DFT results

Compound  Space group  Theory  Remark  Result  measured
HfMn3N  Pm-3m  r²SCAN  -  largest atomic magnetic moment 2.88 Bohr magnetons; saturation magnetic polarisation Js 1.43 T; Fermi-level spin polarization magnitude 38 %; energy gain of the FM state over the most stable alternative spin configuration 124 meV per magnetic atom  -
Na2Ti7V2TcO22  R-3  r2SCAN+U  the magnetic order is undecided  largest atomic magnetic moment 1.37 Bohr magnetons; saturation magnetic polarisation Js 0.00 T  -
FeHfZrS5  P2_1/m  r2SCAN+rVV10  -  largest atomic magnetic moment 3.00 Bohr magnetons; saturation magnetic polarisation Js 0.00 T; energy gain of the FM state over the most stable alternative spin configuration -335 meV per magnetic atom  -
W2FeB2  Immm  r²SCAN  the magnetic order is undecided  largest atomic magnetic moment 1.61 Bohr magnetons; saturation magnetic polarisation Js 0.00 T; Fermi-level spin polarization magnitude 0.00 %; energy gain of the FM state over the most stable alternative spin configuration -2 meV per magnetic atom  -
NiFe2O4  I2_12_12_1  r2SCAN+U  -  largest atomic magnetic moment 3.97 Bohr magnetons; saturation magnetic polarisation Js 0.32 T; energy gain of the FM state over the most stable alternative spin configuration -185 meV per magnetic atom  NiFe2O4 (Fd-3m): ordered moment = 4.73 μB (for Fe, octahedral site, neutron diffraction); NiFe2O4 (spinel, Fd-3m): saturation magnetisation = 0.34 T (293 K)
ScRuMoO6  P-42_1m  r²SCAN  the magnetic order is undecided  largest atomic magnetic moment 1.00 Bohr magnetons; saturation magnetic polarisation Js 0.05 T; Fermi-level spin polarization magnitude 30 %  -
VO2  P2_1/c  r2SCAN+U  -  largest atomic magnetic moment 0.80 Bohr magnetons; saturation magnetic polarisation Js 0.35 T; energy gain of the FM state over the most stable alternative spin configuration 15 meV per magnetic atom  -
V3CoNi2Si3  P21/c  r²SCAN  -  largest atomic magnetic moment 1.25 Bohr magnetons; saturation magnetic polarisation Js 0.00 T; Fermi-level spin polarization magnitude 0.00 %  -
CoTe  C2/m  r²SCAN  -  largest atomic magnetic moment 1.66 Bohr magnetons; saturation magnetic polarisation Js 0.00 T; Fermi-level spin polarization magnitude 0.00 %  -
Co4Fe8V3O18(PO4)3  C2  r2SCAN+U  -  largest atomic magnetic moment 3.95 Bohr magnetons; saturation magnetic polarisation Js 0.00 T; energy gain of the FM state over the most stable alternative spin configuration -72 meV per magnetic atom  -
CuO  I41/acd  r2SCAN+U+rVV10  -  largest atomic magnetic moment 0.64 Bohr magnetons; saturation magnetic polarisation Js 0.00 T; energy gain of the FM state over the most stable alternative spin configuration -74.2 meV per magnetic atom  CuO (C2/c): ordered moment = 0.65 μB (for Cu)
TiCoNi2Sb4  P3m1  r2SCAN+rVV10  the magnetic order is undecided  largest atomic magnetic moment 0.83 Bohr magnetons; saturation magnetic polarisation Js 0.07 T; Fermi-level spin polarization magnitude 6 %; energy gain of the FM state over the most stable alternative spin configuration 0.0 meV per magnetic atom  -
BiNbReO6  P-1  HSE06  -  largest atomic magnetic moment 1.06 Bohr magnetons; saturation magnetic polarisation Js 0.00 T; energy gain of the FM state over the most stable alternative spin configuration -186 meV per magnetic atom  -
Cu2MnTiO6  P2/m  r2SCAN+U  the magnetic order is undecided  largest atomic magnetic moment 2.66 Bohr magnetons; saturation magnetic polarisation Js 0.11 T  -
Co3B7O13I  R3c  r2SCAN+U  -  largest atomic magnetic moment 2.58 Bohr magnetons; saturation magnetic polarisation Js 0.00 T; energy gain of the FM state over the most stable alternative spin configuration -9 meV per magnetic atom  -
Cu3HfO5  P21  r²SCAN  -  largest atomic magnetic moment 0.61 Bohr magnetons; saturation magnetic polarisation Js 0.00 T; energy gain of the FM state over the most stable alternative spin configuration -67 meV per magnetic atom  -
MgFeVO4  Imma  r2SCAN+U  -  largest atomic magnetic moment 3.76 Bohr magnetons; saturation magnetic polarisation Js 0.48 T; energy gain of the FM state over the most stable alternative spin configuration -138 meV per magnetic atom  -
BiCuO3  R3c  r2SCAN+U  -  largest atomic magnetic moment 0.81 Bohr magnetons; saturation magnetic polarisation Js 0.00 T; energy gain of the FM state over the most stable alternative spin configuration -149 meV per magnetic atom  -
FeGeS2  Pmn2_1  r2SCAN+rVV10  -  largest atomic magnetic moment 2.95 Bohr magnetons; saturation magnetic polarisation Js 0.00 T; energy gain of the FM state over the most stable alternative spin configuration -332 meV per magnetic atom  -
RbGdCdSe3  Cmcm  r2SCAN+rVV10  -  largest atomic magnetic moment 6.99 Bohr magnetons; saturation magnetic polarisation Js 0.00 T; energy gain of the FM state over the most stable alternative spin configuration -2 meV per magnetic atom  -
Fe2SiO3Se  I4/mmm  r2SCAN+rVV10  -  largest atomic magnetic moment 3.23 Bohr magnetons; saturation magnetic polarisation Js 0.00 T; energy gain of the FM state over the most stable alternative spin configuration -103 meV per magnetic atom  -
BaTi2O4  P2_1/m  r2SCAN+U  -  largest atomic magnetic moment 0.65 Bohr magnetons  -
Ni3RuSb3  Cmcm  r2SCAN+rVV10  the magnetic order is undecided  largest atomic magnetic moment 0.33 Bohr magnetons; saturation magnetic polarisation Js 0.06 T; Fermi-level spin polarization magnitude 10 %; energy gain of the FM state over the most stable alternative spin configuration 0.0 meV per magnetic atom  -
CoPt2Te4  P-3m1  r2SCAN+rVV10  -  largest atomic magnetic moment 2.09 Bohr magnetons; Fermi-level spin polarization magnitude 20 %  -